First-principles data

formula & case & functional & remark & result \\
\hline
Si-site P complexed with H in the vicinity of the Si(001)–HfSiO₄ interface & 3.2 Å into the Si from interface 1, the upper (001) face of Si against HfSiO4 & TASK & one site in one model; its depth differs with its charge; the same calculation in HSE06 missed its lab check & E(+2/0) − EV, with EV of Si 0.26 eV \\
interstitial H near the SiO₂/Si(111) interface & 2.0 Å into the amorphous SiO2 from interface 1, bonded to 1 O at charge +1, bonded to 1 Si at charge -1 & DFT (r2SCAN) & one site in one model; its rebonding leaves an atom further out short of a bond; the defect moves or rebonds away from this site; the same calculation in HSE06 missed its lab check & E(+1/0) − EV, with EV of Si 0.11 eV \\